Relaxed structures from a DFT study of interstitial O near the interface of amorphous Al2O3 on bixbyite In2O3(001)

They can include metastable forms and reference structures, such as a clean host or a free molecule. Learned potentials proposed many of the starting structures, and made any amorphous part.

A periodic cell (Al88In96O277, charge -1, net moment 1 μB), relaxed in HSE06:
461
Lattice="10.1571 10.1571 0 -10.1571 10.1571 0 0 0 26.5713" pbc="T T T"
O -0.598 13.351 0
O -3.714 3.992 0.176
O 1.951 4.489 0.248
O -3.77 14.085 0.195
O -6.272 9.495 0.335
O 1.902 14.591 0.255
O 3.88 9.474 0.362
In -7.437 7.815 0.94
In 2.691 7.765 0.952
In -2.275 2.701 1.119
In 0.096 4.952 1.088
In -2.537 7.742 1.146
In 0.219 9.804 1.072
In -2.329 12.783 1.109
In 0.063 15.031 1.139
In 0.243 20.064 1.102
In 2.725 2.803 1.25
In -4.786 5.432 1.285
In 5.379 5.448 1.256
In -4.878 10.713 1.265
In 5.337 10.664 1.252
In 2.716 12.928 1.264
In -2.229 17.805 1.373
O -0.829 1.339 2.097
O 1.21 6.429 2.138
O 6.415 9.046 2.136
O -3.836 9.071 2.129
O -0.836 11.324 2.092
O 1.466 16.628 2.108
O -5.955 14.215 2.243
O -6.081 6.804 2.338
O 4.015 6.803 2.334
O 4.195 14.193 2.253
O -8.411 9.193 2.41
O 1.725 9.156 2.419
O -0.712 16.457 2.432
O -1.407 4.155 2.484
O -3.335 6.331 2.534
O -1.075 8.62 2.475
O -6.497 11.512 2.557
O 3.68 11.478 2.558
O -3.684 11.823 2.65
O 6.492 11.884 2.627
O -1.533 14.027 2.563
O -3.381 16.47 2.56
O -0.997 19.043 2.605
O 1.385 3.651 2.687
O 1.353 13.802 2.696
In 2.679 5.254 3.319
In -2.321 10.255 3.327
In 7.818 10.336 3.367
In 2.694 15.386 3.355
In -0.162 2.695 3.691
In -4.62 7.761 3.676
In 0.494 7.75 3.652
In 5.548 7.775 3.669
In -0.192 12.788 3.688
In 0.478 17.885 3.657
In 4.925 12.822 3.771
In -5.217 12.851 3.766
In -7.488 10.315 3.999
In 2.672 10.302 3.997
In -2.251 15.409 4.035
In -2.35 5.228 4.071
O 1.357 1.711 4.846
O -1.035 6.812 4.821
O -6.135 8.728 4.77
O 4.015 8.726 4.761
O 1.358 11.852 4.84
O 6.45 13.834 4.834
O -3.696 13.854 4.837
O 3.673 4.146 4.918
O 1.742 6.359 4.882
O -3.354 9.179 4.861
O 6.782 9.224 4.888
O -1.408 11.406 4.885
O 8.759 11.461 4.894
O 3.674 14.284 4.929
O 1.734 16.507 4.89
O -1.03 17.031 4.969
O -3.823 6.433 5.246
O 6.345 6.458 5.242
O -8.884 9.116 5.22
O 1.261 9.107 5.214
O -0.942 4.047 5.269
O -6.047 11.497 5.279
O 4.101 11.495 5.292
O -0.921 14.203 5.287
In 0.165 0.496 6.228
In -2.368 2.708 6.244
In 2.703 2.712 6.226
In 0.172 5.594 6.228
In -7.483 7.782 6.217
In -2.393 7.78 6.218
In 2.688 7.777 6.214
In -4.92 9.97 6.206
In 5.234 9.975 6.222
In 0.161 10.65 6.228
In -2.371 12.868 6.222
In 2.687 12.861 6.238
In -4.905 15.071 6.226
In 5.232 15.058 6.25
In 7.743 7.796 6.257
In 0.156 15.76 6.266
O 1.282 4.056 7.21
O -6.054 6.44 7.202
O 4.112 6.443 7.204
O -0.967 9.122 7.185
O -3.806 11.52 7.182
O 6.348 11.53 7.197
O 1.283 14.211 7.226
O -0.966 19.304 7.214
O -3.353 4.133 7.567
O -1.414 6.366 7.564
O 1.348 6.822 7.649
O -3.741 8.757 7.625
O -6.506 9.207 7.551
O 3.646 9.207 7.551
O -8.43 11.449 7.591
O 1.719 11.442 7.593
O -1.033 11.89 7.642
O -3.349 14.283 7.573
O -1.424 16.534 7.627
O -1.03 1.743 7.652
O 6.41 8.773 7.657
O -6.119 13.831 7.674
O 4.033 13.826 7.684
O 1.349 16.982 7.669
In 2.698 5.246 8.43
In -2.397 10.333 8.398
In 7.768 10.341 8.416
In 2.69 15.406 8.441
In -5.291 7.801 8.748
In 0.51 2.713 8.763
In -0.2 7.789 8.761
In 4.864 7.798 8.759
In -4.576 12.868 8.769
In 0.5 12.867 8.767
In 5.578 12.867 8.78
In -0.206 17.949 8.782
In -2.381 5.254 9.096
In -7.475 10.328 9.107
In 2.681 10.327 9.11
In -2.388 15.406 9.116
O -3.74 6.83 9.834
O -1.035 3.673 9.873
O 6.41 6.831 9.853
O 1.33 8.766 9.892
O -1.43 9.22 9.93
O -3.36 11.45 9.939
O 6.796 11.454 9.949
O -6.134 11.895 9.931
O 4.021 11.893 9.936
O -1.035 13.825 9.882
O 1.331 18.926 9.899
O 1.717 4.136 9.982
O 3.633 6.392 9.966
O 8.725 9.223 9.953
O 1.714 14.292 9.992
O 3.64 16.551 9.966
O -3.784 4.075 10.305
O -0.961 6.443 10.332
O -6.069 9.16 10.319
O 4.084 9.16 10.323
O -3.788 14.227 10.313
O 1.258 1.37 10.359
O 1.256 11.526 10.358
O -0.963 16.601 10.369
In -2.373 2.723 11.282
In 2.684 2.69 11.341
In 0.143 4.886 11.298
In -4.907 5.615 11.276
In 5.247 5.614 11.282
In -7.471 7.83 11.302
In -2.431 7.802 11.269
In 2.682 7.827 11.301
In 7.726 7.801 11.286
In 0.119 10.005 11.298
In -4.958 10.698 11.319
In 5.197 10.697 11.325
In 2.681 12.848 11.345
In -2.375 12.874 11.282
In 0.142 15.042 11.311
In 0.121 20.166 11.307
O -3.866 9.147 12.221
O 6.288 9.148 12.229
O -6.023 14.203 12.169
O 4.137 14.204 12.168
O 1.235 6.434 12.347
O -0.984 1.381 12.378
O -0.983 11.531 12.376
O 1.242 16.591 12.355
O -1.403 4.13 12.633
O -3.358 6.377 12.596
O -1.063 8.778 12.628
O -3.738 11.973 12.635
O 6.419 11.978 12.636
O -1.406 14.279 12.641
O -3.363 16.533 12.609
O -1.062 18.944 12.643
O 1.355 3.656 12.744
O -6.127 6.88 12.681
O 4.025 6.879 12.684
O -8.477 9.195 12.66
O 1.677 9.195 12.657
O -6.536 11.47 12.841
O 3.619 11.471 12.843
O 1.357 13.812 12.752
In 2.734 5.275 13.38
In -2.483 10.29 13.425
In 7.672 10.294 13.43
In 2.74 15.434 13.383
In 0.387 7.753 13.785
In 0.389 17.91 13.789
In -0.165 2.735 13.908
In 5.516 7.748 13.926
In -4.637 7.75 13.92
In -5.241 12.891 13.855
In -0.167 12.889 13.912
In 4.917 12.893 13.854
In -2.29 5.314 14.141
In -2.292 15.468 14.147
In -7.594 10.22 14.277
In 2.56 10.22 14.276
O 3.812 4.243 14.807
O 3.82 14.404 14.81
O -1.245 6.986 14.852
O -3.173 8.957 14.871
O 6.981 8.957 14.874
O -1.245 17.141 14.853
O -5.99 9.05 14.976
O 4.163 9.051 14.977
O 1.052 1.405 15.067
O -3.445 3.571 15.082
O 1.051 11.561 15.069
O -3.447 13.727 15.085
O -4.045 6.144 15.24
O 6.106 6.142 15.248
O 2.136 6.275 15.244
O -1.487 11.279 15.197
O 8.67 11.281 15.2
O -4.364 11.403 15.206
O 5.793 11.404 15.205
O -0.822 4.162 15.319
O -0.824 14.315 15.326
O 2.144 16.434 15.251
O 1.098 8.897 15.429
O 1.103 19.055 15.432
Al -2.911 12.157 15.784
Al 7.245 12.158 15.785
Al -2.161 8.066 15.941
Al 7.998 8.068 15.941
Al -0.02 0.168 16.082
Al -5.382 10.289 16.083
Al -0.022 10.325 16.084
Al 4.772 10.292 16.081
Al -4.138 4.74 16.247
O -6.825 11.308 16.244
O 3.331 11.311 16.244
Al 3.046 4.921 16.278
Al -4.136 14.895 16.253
Al 3.047 15.079 16.282
O 1.591 3.859 16.408
O 1.592 14.016 16.406
Al 1.911 2.08 16.715
Al 0.044 4.764 16.709
Al 1.661 7.285 16.663
Al 1.91 12.238 16.717
Al 0.046 14.921 16.712
Al 1.664 17.442 16.669
O -1.022 9.055 16.912
O -1.019 19.212 16.91
O -5.534 14.246 17.116
O 4.625 14.249 17.118
O 0.099 6.494 17.183
O 0.101 16.651 17.183
O -2.706 4.874 17.388
O -3.097 7.601 17.352
O 7.064 7.604 17.352
O -2.7 15.032 17.389
O 0.634 1.065 17.519
O 0.631 11.225 17.521
O 2.843 6.114 17.63
O -4.589 9.889 17.579
O 5.563 9.893 17.578
O -2.859 12.211 17.551
O 7.293 12.214 17.552
O 2.84 16.266 17.639
O 1.455 8.486 18.017
O 1.458 18.641 18.024
O -0.407 3.927 18.299
O -0.401 14.085 18.306
Al -2.171 3.471 18.406
Al -2.571 6.318 18.396
Al -0.3 8.135 18.353
Al -2.166 13.626 18.404
Al -2.568 16.478 18.396
Al -0.3 18.294 18.353
O 2.444 2.765 18.453
O 2.446 12.929 18.456
Al -4.31 8.289 18.574
Al 5.847 8.291 18.57
Al -5.994 13.35 18.555
Al 4.165 13.355 18.557
Al -3.655 10.964 18.714
Al 6.499 10.969 18.712
O -6.022 7.987 18.97
O 4.135 7.99 18.97
Al 1.087 3.584 19.333
Al 2.595 8.709 19.343
Al -9.399 10.859 19.261
Al 0.755 10.859 19.263
Al 1.092 13.744 19.342
Al 3.336 6.205 19.393
O -3.951 6.59 19.393
O 6.199 6.587 19.382
O -1.26 6.951 19.439
Al -7.562 8.706 19.354
O -5.157 11.959 19.371
O 5.003 11.967 19.376
Al 3.339 16.366 19.4
O -1.259 17.114 19.44
O 4.277 4.555 19.65
O -3.342 9.401 19.59
O 6.814 9.408 19.582
O -0.422 9.536 19.596
O -0.421 19.696 19.592
O -3.23 3.903 19.718
O 2.452 10.418 19.748
O -3.236 14.051 19.707
O 4.283 14.718 19.653
O -7.704 10.415 19.758
O -2.448 11.592 20.036
O 7.709 11.6 20.038
O 0.292 2.19 20.148
O 1.863 4.893 20.208
O 0.296 12.348 20.155
O 1.876 15.042 20.23
O 2.108 7.328 20.302
O 2.11 17.481 20.311
Al -4.22 5.314 20.592
Al 8.235 9.833 20.645
Al -4.216 15.465 20.581
Al -1.922 9.832 20.651
Al -6.228 11.17 20.775
Al 3.923 11.168 20.776
Al -3.669 12.72 20.912
Al 6.48 12.723 20.915
O -5.873 6.262 21.207
O 4.276 6.253 21.2
Al -1.595 6.78 21.246
Al -1.59 16.947 21.25
Al 3.697 4.241 21.413
Al 3.689 14.393 21.408
Al -0.909 2.261 21.544
O -7.061 12.637 21.498
O 3.094 12.633 21.498
Al 1.659 6.158 21.629
Al -0.891 12.422 21.559
O -2.854 5.676 21.725
O -4.625 11.383 21.73
O 5.526 11.387 21.737
O -2.84 15.826 21.695
Al 1.67 16.32 21.651
O -2.258 8.37 21.786
O 7.885 8.382 21.771
O -6.423 9.499 21.772
O 3.723 9.508 21.766
O -4.706 14.098 21.773
O 5.444 14.103 21.781
O -0.109 6.114 21.986
O -0.974 10.691 22.008
O 9.179 10.691 22.003
O -0.1 16.282 21.992
O -2.411 2.94 22.107
O -2.398 13.1 22.098
Al -6.169 7.717 22.197
Al 3.975 7.721 22.172
O 0.134 3.389 22.471
O 0.145 13.549 22.492
O 2.471 4.674 22.648
O 2.493 14.824 22.664
Al 1.812 2.86 22.792
Al 1.823 13.015 22.806
O 2.396 7.348 22.855
O -8.663 11.134 22.939
O 1.5 11.128 22.941
O 2.408 17.508 22.875
Al -3.227 4.236 23.088
Al -3.209 14.401 23.074
Al -7.222 10.155 23.203
Al 2.946 10.159 23.212
Al -3.213 8.301 23.331
Al 6.912 8.351 23.31
Al 0.004 0.089 23.402
Al -0.198 4.95 23.387
O 5.21 7.768 23.446
Al 0.013 10.241 23.402
Al -0.192 15.121 23.397
O -4.928 7.742 23.477
Al -4.42 11.353 23.476
Al 5.733 11.37 23.485
O 0.127 8.581 23.957
O -3.246 10.027 23.966
O 6.905 10.06 23.983
O 0.123 18.745 23.957
O -6.044 11.086 24.113
O 4.115 11.088 24.131
O -1.734 14.889 24.135
O -4.039 15.573 24.109
O -1.728 4.689 24.15
O -4.034 5.4 24.17
O -3.989 12.893 24.167
O 6.148 12.913 24.173
O -2.196 7.398 24.423
O -2.223 17.639 24.398
O 0.852 5.876 24.544
Al 1.768 7.707 24.537
O 0.898 16.011 24.536
O 1.625 3.166 24.568
O 1.651 13.294 24.583
Al 1.76 17.862 24.566
O -7.652 9.362 24.661
O 2.516 9.352 24.664
O -0.669 1.064 24.78
O -0.659 11.21 24.784
Al -5.326 6.348 24.909
Al 4.812 6.317 24.878
Al 2.312 4.867 25.14
O 4.085 4.557 25.216
Al -2.657 5.83 25.236
Al 2.313 14.999 25.167
Al -2.688 16.075 25.188
O 4.099 14.74 25.314
O 3.125 6.792 25.444
Al -0.691 7.775 25.392
Al -2.222 10.491 25.373
Al 7.936 10.492 25.404
Al -0.719 17.984 25.405
O 3.156 16.982 25.474
Al 0.461 2.271 25.57
Al 0.477 12.41 25.593
Al -4.914 13.417 25.57
Al 5.257 13.42 25.602
Al -6.927 10.652 25.745
Al 3.24 10.636 25.767
O 5.98 6.665 26.24
O -4.116 6.714 26.292
O 0.895 8.073 26.328
O -1.53 9.138 26.31
O 0.893 18.237 26.325
O 8.662 9.181 26.377
O -5.958 12.159 26.428
O -1.386 16.532 26.423
O -0.58 3.253 26.54
O -1.356 6.347 26.526
O -3.228 11.271 26.518
O 1.601 11.325 26.538
O 6.949 11.335 26.525
O -8.569 11.353 26.526
O 4.224 12.152 26.454

A periodic cell (Al88In96O277, charge -2), relaxed in HSE06:
461
Lattice="10.1571 10.1571 0 -10.1571 10.1571 0 0 0 26.5713" pbc="T T T"
O -0.444 3.236 0.044
O -3.389 4.285 0.033
O 1.551 11.245 0.031
O -3.778 14.039 0.246
O 1.95 14.746 0.19
O 2.034 4.558 0.295
O -6.312 9.431 0.373
O 3.686 9.379 0.465
In -4.973 5.414 1.015
In 2.629 7.691 1.007
In -7.58 7.79 1.015
In 0.077 15.168 0.963
In -2.207 2.801 1.147
In 0.127 4.991 1.061
In -2.585 7.717 1.15
In 7.44 7.966 1.05
In 0.218 9.802 1.09
In -2.288 12.822 1.133
In 2.83 13.026 1.108
In 2.715 2.789 1.223
In -9.977 10.013 1.185
In 5.311 10.542 1.199
In 5.401 5.4 1.323
In -4.885 10.704 1.257
O -3.867 9.081 2.146
O -0.864 11.377 2.107
O -0.867 1.352 2.192
O 1.192 6.424 2.185
O 1.113 16.599 2.178
O -6.227 6.777 2.27
O -5.958 14.168 2.267
O 4.239 14.208 2.253
O 3.997 6.732 2.396
O -8.502 9.203 2.422
O -1.356 4.21 2.516
O -3.476 6.297 2.474
O -1.115 8.634 2.484
O 1.659 9.134 2.486
O 6.21 9.117 2.461
O 6.519 11.898 2.534
O -1.398 14.291 2.46
O -3.339 16.55 2.516
O -1.152 18.916 2.507
O -6.515 11.477 2.557
O 3.669 11.491 2.551
O 1.418 13.761 2.615
O 1.405 3.613 2.703
O -3.675 11.856 2.651
In 2.658 5.224 3.342
In -2.342 10.262 3.327
In 2.621 15.378 3.289
In 7.758 10.314 3.41
In -4.681 7.718 3.614
In -0.146 12.837 3.625
In 0.394 17.935 3.644
In -0.174 2.728 3.729
In 0.457 7.761 3.683
In 4.922 12.802 3.708
In 5.489 7.707 3.76
In -5.242 12.819 3.767
In -2.423 5.24 4.024
In -7.509 10.317 4.009
In 2.675 10.317 3.971
In -2.348 15.396 4.018
O -6.167 8.71 4.734
O -1.08 6.804 4.812
O 3.985 8.716 4.818
O 1.343 11.861 4.834
O -3.714 13.847 4.819
O 6.427 13.815 4.821
O -1.071 16.971 4.838
O 1.34 1.708 4.867
O 3.661 4.128 4.942
O 1.71 6.344 4.908
O -3.387 9.176 4.855
O -1.41 11.431 4.859
O 8.737 11.455 4.915
O 3.638 14.292 4.906
O 1.711 16.514 4.872
O 6.811 9.223 5.02
O -3.865 6.434 5.224
O -8.925 9.115 5.206
O 1.245 9.113 5.244
O -0.943 14.194 5.234
O -0.985 4.053 5.284
O 6.33 6.421 5.272
O -6.068 11.484 5.289
O 4.105 11.492 5.295
In 0.138 0.498 6.235
In -2.399 2.706 6.244
In 2.684 2.704 6.241
In 0.137 5.589 6.228
In -7.499 7.766 6.191
In -2.425 7.778 6.198
In 2.653 7.782 6.233
In -4.93 9.953 6.189
In 5.215 9.973 6.247
In 0.148 10.664 6.208
In -2.372 12.857 6.197
In 2.685 12.86 6.207
In -4.935 15.047 6.25
In 5.195 15.043 6.212
In 0.155 15.74 6.21
In 7.747 7.782 6.259
O 1.263 4.053 7.219
O -6.069 6.436 7.193
O 4.092 6.434 7.217
O -0.992 9.13 7.174
O -3.818 11.517 7.169
O 6.331 11.53 7.222
O 1.263 14.209 7.211
O -0.964 19.281 7.216
O -6.526 9.199 7.531
O -3.38 4.14 7.561
O -1.438 6.377 7.561
O -3.759 8.753 7.623
O 3.634 9.2 7.581
O -8.447 11.443 7.599
O 1.711 11.448 7.592
O -1.045 11.897 7.636
O -3.354 14.272 7.563
O -1.422 16.516 7.577
O 1.332 16.973 7.647
O -1.049 1.733 7.666
O 1.323 6.815 7.666
O 6.406 8.756 7.704
O -6.133 13.821 7.694
O 4.013 13.824 7.68
In 2.678 5.249 8.437
In -2.408 10.333 8.382
In 7.749 10.329 8.421
In 2.677 15.403 8.424
In -5.306 7.792 8.733
In 0.492 2.709 8.767
In -0.22 7.801 8.752
In 4.851 7.794 8.772
In -4.576 12.859 8.767
In 0.496 12.869 8.753
In 5.562 12.873 8.777
In -0.204 17.941 8.768
In -2.399 5.258 9.086
In -7.479 10.324 9.099
In 2.67 10.334 9.111
In -2.391 15.403 9.097
O -3.753 6.836 9.835
O -1.046 3.682 9.87
O 6.408 6.816 9.857
O 1.316 8.771 9.895
O -1.442 9.23 9.926
O -3.361 11.45 9.934
O -6.14 11.894 9.931
O 4.013 11.898 9.944
O -1.037 13.829 9.882
O 1.329 18.922 9.891
O 1.706 4.137 9.988
O 3.625 6.392 9.979
O 8.724 9.216 9.953
O 6.788 11.455 9.957
O 1.707 14.296 9.988
O 3.628 16.548 9.961
O -3.795 4.079 10.306
O -0.972 6.45 10.329
O -6.071 9.16 10.307
O 4.072 9.165 10.339
O -3.788 14.226 10.309
O -0.967 16.595 10.343
O 1.254 1.37 10.36
O 1.248 11.536 10.36
In -2.381 2.725 11.276
In 2.677 2.694 11.339
In 0.133 4.897 11.295
In -4.913 5.622 11.273
In 5.248 5.615 11.287
In -7.473 7.831 11.295
In -2.437 7.812 11.264
In 2.675 7.834 11.306
In 7.723 7.795 11.283
In 0.112 10.015 11.293
In -4.961 10.703 11.311
In 5.194 10.699 11.325
In -2.37 12.883 11.279
In 2.675 12.856 11.344
In 0.143 15.046 11.307
In 0.118 20.16 11.3
O 6.287 9.146 12.224
O -3.868 9.161 12.22
O -6.028 14.21 12.169
O 4.131 14.212 12.172
O -0.985 1.379 12.369
O 1.23 6.443 12.353
O -0.98 11.549 12.38
O 1.238 16.595 12.351
O -1.41 4.133 12.626
O -3.359 6.388 12.593
O -1.068 8.793 12.622
O -8.476 9.199 12.65
O -3.74 11.99 12.622
O 6.417 11.976 12.635
O -3.361 16.532 12.621
O -1.062 18.933 12.642
O 1.352 3.664 12.743
O -6.127 6.891 12.68
O 4.022 6.884 12.692
O 1.676 9.213 12.658
O -1.397 14.292 12.658
O -6.535 11.481 12.84
O 1.363 13.825 12.762
O 3.609 11.488 12.853
In 2.726 5.282 13.388
In -2.483 10.313 13.421
In 7.674 10.292 13.417
In 2.743 15.444 13.39
In 0.393 7.78 13.783
In -5.235 12.916 13.842
In 4.916 12.902 13.848
In 0.392 17.908 13.794
In -0.17 2.738 13.901
In -4.631 7.76 13.917
In 5.504 7.757 13.935
In -0.163 12.911 13.93
In -2.288 5.324 14.137
In -2.28 15.48 14.169
In -7.597 10.232 14.266
In 2.547 10.245 14.287
O 3.81 4.247 14.81
O -1.232 6.997 14.838
O 3.878 14.459 14.822
O -3.163 8.971 14.858
O 6.976 8.963 14.865
O -1.238 17.147 14.88
O -5.977 9.08 14.97
O 4.151 9.075 14.984
O 1.054 1.417 15.064
O -3.451 3.569 15.055
O 1.059 11.605 15.096
O -3.426 13.761 15.096
O -4.037 6.153 15.236
O -1.48 11.301 15.198
O 8.667 11.288 15.183
O -4.347 11.448 15.181
O 5.774 11.409 15.205
O 2.138 16.452 15.237
O -0.822 4.173 15.302
O 6.11 6.161 15.27
O 2.153 6.294 15.256
O 1.091 8.938 15.421
O -0.791 14.33 15.375
O 1.109 19.076 15.409
Al -2.894 12.189 15.795
Al 7.235 12.158 15.768
Al -2.133 8.089 15.918
Al 7.982 8.079 15.942
Al -0.02 0.182 16.077
Al -5.367 10.339 16.052
Al 4.75 10.314 16.098
Al -0.011 10.355 16.096
Al -4.158 4.728 16.218
O -6.821 11.329 16.248
Al 3.049 4.921 16.285
O 3.323 11.342 16.284
Al -4.116 14.914 16.282
Al 3.095 15.129 16.291
O 1.582 3.87 16.395
O 1.647 14.064 16.443
Al 1.905 2.095 16.717
Al 0.028 4.767 16.705
Al 1.664 7.269 16.69
Al 1.718 17.484 16.655
Al 1.914 12.28 16.768
Al 0.09 14.937 16.764
O -1.016 9.077 16.907
O -1.022 19.221 16.892
O -5.522 14.257 17.129
O 4.628 14.26 17.148
O 0.089 6.497 17.181
O 0.182 16.669 17.218
O -2.703 4.862 17.337
O -3.073 7.622 17.323
O 7.054 7.622 17.361
O -2.671 15.054 17.414
O 0.614 1.094 17.518
O -4.484 9.97 17.502
O 0.63 11.251 17.546
O 7.282 12.215 17.528
O 2.828 6.093 17.648
O 5.545 9.895 17.583
O -2.824 12.261 17.558
O 3.033 16.406 17.58
O 1.442 8.474 18.025
O 1.454 18.727 17.956
O -0.42 3.928 18.286
Al -0.328 8.132 18.345
Al -0.289 18.319 18.331
O 2.435 2.788 18.445
Al -2.185 3.464 18.392
Al -2.66 6.291 18.36
Al -2.125 13.654 18.443
O -0.351 14.131 18.39
Al -2.568 16.506 18.409
Al -4.256 8.405 18.465
O 2.418 12.982 18.526
Al 5.831 8.302 18.584
Al -5.997 13.347 18.564
Al 4.143 13.409 18.607
Al -3.63 11.015 18.719
Al 6.476 10.986 18.706
O -5.96 8.235 18.901
O 4.124 7.969 18.968
O -4.186 6.515 19.179
Al 0.726 0.736 19.27
Al 1.073 3.602 19.328
Al -6.367 6.439 19.29
Al -7.565 8.781 19.264
Al 0.758 10.864 19.285
O -5.179 11.937 19.349
Al 3.299 6.173 19.419
O 6.21 6.6 19.405
O -1.36 6.95 19.409
Al 2.589 8.693 19.355
O 4.985 11.994 19.352
O -1.254 17.147 19.433
Al 1.112 13.747 19.509
O -3.309 9.412 19.564
O 6.8 9.426 19.586
O -0.417 9.532 19.598
O -0.433 19.708 19.583
O -3.272 3.949 19.663
O 4.278 4.535 19.68
O 2.453 10.405 19.74
O -3.227 14.06 19.727
O 4.177 14.778 19.701
O -7.742 10.451 19.762
O -2.457 11.6 20.032
O 7.688 11.634 19.994
O 2.2 17.426 20.069
O 0.278 2.225 20.158
O 1.845 4.91 20.193
O 0.287 12.329 20.213
O 2.094 7.319 20.313
Al -4.253 5.339 20.589
Al -4.215 15.47 20.595
Al -1.901 9.87 20.652
Al 8.215 9.867 20.652
O 1.829 14.893 20.663
Al -6.206 11.186 20.782
Al 3.923 11.155 20.77
Al 6.471 12.758 20.884
Al -3.589 12.738 20.96
O -5.721 6.449 21.133
O 4.285 6.236 21.219
Al -1.58 6.795 21.231
Al -1.645 16.996 21.245
Al 1.56 16.514 21.422
Al 3.742 4.221 21.459
O -7.038 12.63 21.534
O 3.069 12.573 21.483
Al 3.621 14.336 21.495
Al -0.899 2.297 21.584
Al 1.658 6.144 21.649
O -2.887 5.751 21.66
O -4.581 11.402 21.739
O 5.525 11.403 21.688
Al -0.763 12.439 21.698
O 5.432 14.134 21.729
O -2.848 15.844 21.71
O -2.198 8.401 21.773
O 7.858 8.412 21.791
O 3.741 9.468 21.753
O -6.432 9.55 21.753
O -4.66 14.096 21.806
O -0.135 16.342 21.935
O -2.409 3.017 22.045
O -0.119 6.104 21.982
O -0.962 10.701 22.042
O 9.183 10.718 21.977
O -2.296 13.151 22.113
Al 3.994 7.696 22.204
Al -6.127 7.793 22.163
O 0.15 3.402 22.512
O 2.489 4.668 22.645
O 0.294 13.542 22.614
O 2.404 17.48 22.684
Al 1.824 2.865 22.836
O 2.393 7.338 22.859
O -8.678 11.145 22.992
O 1.511 11.063 22.951
Al 1.975 12.923 22.993
Al -3.306 4.242 23.091
Al -3.157 14.433 23.098
O 2.941 14.515 23.123
Al 2.956 10.092 23.214
Al -7.237 10.175 23.201
Al -3.101 8.33 23.328
Al -0.058 0.112 23.441
Al -0.245 4.954 23.404
O -4.856 7.889 23.421
Al 6.915 8.41 23.373
Al 0.025 10.204 23.435
Al 5.704 11.387 23.441
Al -0.127 15.149 23.364
O 5.227 7.746 23.479
Al -4.407 11.345 23.494
O 6.919 10.136 23.889
O 0.183 18.748 23.921
O 0.104 8.543 23.973
O -3.203 10.04 23.98
O -1.783 4.665 24.135
O 4.106 11.04 24.109
O -6.04 11.084 24.12
O 6.061 12.974 24.051
O -1.668 14.955 24.131
O -4.106 5.439 24.168
O -3.946 12.883 24.18
O -3.974 15.587 24.153
O -2.206 7.332 24.439
O 1.026 15.94 24.406
O 0.843 5.839 24.547
O -2.189 17.719 24.485
Al 1.832 17.707 24.462
O 1.666 3.163 24.61
Al 1.754 7.662 24.558
O -7.529 9.227 24.598
O -0.717 1.121 24.747
O 2.508 9.297 24.666
Al -5.138 6.677 24.785
O -0.653 11.186 24.803
O 1.756 13.119 24.751
Al 4.838 6.292 24.904
Al 2.606 14.912 25.047
O 3.315 16.759 25.147
O 4.128 4.517 25.207
Al 2.348 4.865 25.158
Al -2.616 16.116 25.208
Al -2.705 5.674 25.358
O 3.131 6.726 25.412
Al -0.719 7.73 25.413
Al -2.208 10.485 25.408
Al -0.609 18.056 25.425
Al 0.449 2.223 25.532
Al 7.684 10.438 25.553
Al -4.89 13.375 25.592
Al -6.932 10.566 25.744
Al 0.475 12.355 25.652
Al 5.592 13.205 25.74
Al 3.208 10.544 25.805
O 4.276 14.453 25.874
O 1.062 17.976 26.18
O 6.003 6.604 26.296
O -4.117 6.891 26.271
O 0.882 8.002 26.329
O -1.528 9.12 26.33
O 8.985 9.341 26.341
O 6.944 11.9 26.253
O -5.949 12.109 26.439
O 6.522 9.408 26.452
O -8.557 11.3 26.503
O -3.211 11.276 26.548
O 4.283 11.95 26.482
O -1.362 16.609 26.525
O -1.348 6.331 26.559
O -0.597 13.372 26.554
